{"formula": "gas-phase reaction Cu(OAc)2 → Cu(OAc) + OAc", "xc": "ωB97M-V//PBE0-D3(BJ)", "remark": "not checked against measurements", "BDE at 298 K [kJ/mol]": 352.6, "Gibbs energy change on reaction at 298 K and 1 bar [kJ/mol]": 295, "Gibbs energy change on reaction at 500 K and 1 bar [kJ/mol]": 255, "Gibbs energy change on reaction at 700 K and 1 bar [kJ/mol]": 215}